DFT results

With HSE06-D3(BJ)//r²SCAN+rVV10 with a ωB97M-V cluster correction, we obtain for the reaction Si2H6(g) → SiH3* + SiH3* (dissociative adsorption; SiH3 goes to the Ge atom and SiH3 to the Sn atom) at the two atoms of one dimer (bare Ge and bare Sn) on otherwise H-terminated Ge(001)-(2×1) (2.56 nm² simulation cell) (remark: not checked against measurements) an energy of adsorption before reaction, with negative values for bound states of -0.57 eV and a reaction energy relative to the separated reactants of -2.00 eV.

Calculations on the reaction NH2* + aniline → NHPh* + NH3 (surface group's replacement) on amorphous Si2N2O with 1.7 NH2, 3.4 OH and 3.4 NH per nm² (computational cell spanning 1.18 nm^2) with RPBE//r²SCAN+rVV10 (remark: not checked against measurements; one patch of a glass that a learned potential made) yield an energy change on reactant adsorption (adsorbed minus separated) of 0.15 eV and a ΔE from infinitely separated reactants to infinitely separated products for the best of the sites tested of 0.26 eV.

Calculations on the reaction PH3(g) → PH2* + H* (dissociative adsorption) at the two atoms of one dimer (bare Ge and bare Ge) on clean Si(001)-2×1, with its top three layers of Ge (2.36 nm² cell) with r²SCAN+rVV10 (remark: not checked against measurements) yield an energy of adsorption before reaction, with negative values for bound states of -1.06 eV and a reaction energy relative to the separated reactants of -1.54 eV.

Calculations on the etch step (*O)3Si(OH) + HF(g) → (*O)2SiF(OH) + *OH (HF breaking the Si-O back bond, with a neighbouring group of the surface as the proton's relay) on amorphous SiO2 surface bearing 4.1 OH per square nanometre (1.45 nm² cell, Si site starting with 1.59, 1.61, 1.64 and 1.65 Å bonds to O) with RPBE//r²SCAN+rVV10 (remark: not checked against measurements; one patch of a glass that a learned potential made; one site of one small amorphous model; the surface is metastable, as it has a lower form) yield an energy of adsorption before the reaction step (negative if bound) of -0.46 eV, a reaction energy from the separated reactants to the product of -1.31 eV and a lowest reaction energy found among the sites, separated reactants to product of -1.25 eV.

Calculations on the etch step (*N)2SiF2 + HF(g) → (*N)SiF3 + *NH (HF breaking the Si-N back bond; once the site has reacted with 1 HF) on NH2/NH-terminated a-Si3N4 (4.3 NH2 nm⁻², 4.3 NH nm⁻²) (at the Si atom initially bonded to two F (1.59, 1.61 Å) and two N (1.73, 1.75 Å), 1.73 Å bond cleaved, 1.16 nm² surface cell) with HSE06-D3(BJ)//r²SCAN+rVV10 with a ωB97M-V cluster correction (remark: not checked against measurements; one patch of a glass that a learned potential made; one site of one small amorphous model; the surface is metastable, as it has a lower form) yield an energy change on adsorption of the intact reactant (negative if bound) of -0.38 eV.

Calculations on the etch step (*Ge)2(*GeH)GeF + HCl(g) → (*Ge)2GeClF + *GeH2 (HCl breaking the Ge-Ge dimer bond) on Ge(100)(2×1) with two H atoms per dimer (one on each Ge) (lateral cell size: 1.28 nm²) with r²SCAN+rVV10 (remark: not checked against measurements) yield an energy change on adsorption of the intact reactant (negative if bound) of -0.36 eV and a reaction energy from separated reactants to product of -0.81 eV.

Calculations on the reaction PH3(g) → PH2* + H* (dissociative adsorption; PH2 goes to the Si atom and H to the C atom) at an atom of a step's edge and a top atom bonded to it (bare Si and bare C) on H-precovered 4H-SiC(000-1) surface with bilayer steps, bare only where the reaction needs open sites (2.62 nm² simulation cell) with r²SCAN+rVV10 (remark: not checked against measurements) yield an energy of adsorption before reaction, with negative values for bound states of -0.83 eV and a reaction energy relative to the separated reactants of -2.92 eV.

With RPBE//r²SCAN+rVV10, we obtain for the ligand transfer F* + BCl3 → Cl* + BFCl2, which hands Cl to a top In atom (originally bonded to 3 O and 3 F) on fluorinated In2O3(111) surface of the bixbyite phase at a F coverage of 3.4 nm⁻² (in-plane supercell area: 1.78 nm2) (remark: not checked against measurements) an energy of adsorption before the reaction step (negative if bound) of -0.51 eV, a reaction energy from the separated reactants to the separated products of -0.72 eV, a reaction energy before product desorption, relative to the separated reactants of -0.56 eV and a desorption energy of the volatile product of -0.16 eV.

With r²SCAN+rVV10, we obtain for the reaction SiCl4(g) → SiCl3* + Cl* (dissociative adsorption) at two top atoms that surface each other across a trough (bare Si and bare Si) on otherwise hydrogen-covered silicon (110) surface (1.25 nm² simulation cell) (remark: not checked against measurements) an energy of adsorption before reaction, with negative values for bound states of -0.32 eV and a reaction energy relative to the separated reactants of -2.21 eV.

Calculations on the etch step *AlCl + HCl(g) → *AlCl-Cl + H (on 1 O) (HCl splitting its H-Cl bond; once the site has reacted with 1 HCl) on bare alpha-Al2O3(0001) (in-plane supercell area: 1.37 nm2) with rev-vdW-DF2//r²SCAN+rVV10 (remark: not checked against measurements) yield an energy of adsorption before the reaction step (negative if bound) of -0.83 eV and a reaction energy from the separated reactants to the product of -0.26 eV.

With rev-vdW-DF2//r²SCAN+rVV10, we obtain for the etch step CF4(g) → CF3 (on 1 O and 1 Sr) + F (on 4 Sr and 1 Ti) (CF4 breaking its C-F bond) on tetragonal SrTiO3(001) exposing a bare SrO surface plane (in-plane supercell area: 1.21 nm2) (remark: not checked against measurements) an energy of adsorption before the reaction step (negative if bound) of -0.21 eV and a reaction energy from the separated reactants to the product of -3.17 eV.

With RPBE//r²SCAN+rVV10, we obtain for the reaction SiHCl3(g) → SiHCl2* + Cl* (dissociative adsorption) at the two atoms of one dimer (bare Ge and bare Ge) on H-terminated Ge0.875Sn0.125(001)-(2×1) apart from the reaction site, pseudomorphically strained to Ge (−1.9%) (2.56 nm² simulation cell) (remark: not checked against measurements; one random arrangement of the alloy) an energy of adsorption before reaction, with negative values for bound states of 0.17 eV and a reaction energy relative to the separated reactants of -0.60 eV.

Calculations on the reaction GaCH3(g) + H* → GaH(CH3)* (insertion in a surface bond) at a surface Al atom on H-covered AlN(0001) (H on three top atoms in four, 1.00 nm² cell) with RPBE//r²SCAN+rVV10 (remark: not checked against measurements) yield an energy of adsorption before reaction, with negative values for bound states of -2.06 eV.

Calculations on the etch step HF(g) → F (on 1 Ti) + H (on 1 O) (HF splitting its H-F bond, starting over Ti and O) on bare anatase TiO2(101) (1.16 nm² cell) with RPBE//r²SCAN+rVV10 (remark: not checked against measurements) yield an energy of adsorption before the reaction step (negative if bound) of -0.21 eV and a reaction energy from the separated reactants to the product of -0.68 eV.

Calculations on the reaction SiH4(g) → SiH3* + H* (dissociative adsorption; SiH3 goes to the Ge atom and H to the Si atom) at the two atoms of one dimer (bare Si and bare Ge) on clean Si0.75Ge0.25(001)-(2×1) surface, pseudomorphically strained to Si (−1.0% strain) (2.36 nm² simulation cell) with r²SCAN+rVV10 (remark: not checked against measurements; one random arrangement of the alloy) yield an energy of adsorption before reaction, with negative values for bound states of -0.45 eV and a reaction energy relative to the separated reactants of -1.91 eV.

With HSE06-D3(BJ)//r²SCAN+rVV10, we obtain for the reaction GaCl3(g) → GaCl2* + Cl* (dissociative adsorption; GaCl2 goes to the N rest atom and Cl to the Ga adatom) at an adatom and the nearest rest atom (bare Ga and bare N) on clean GaN(000-1)-(2×2) surface with Ga adatoms (1.05 nm² simulation cell) (remark: not checked against measurements) an energy of adsorption before reaction, with negative values for bound states of -4.83 eV and a reaction energy relative to the separated reactants of -5.08 eV.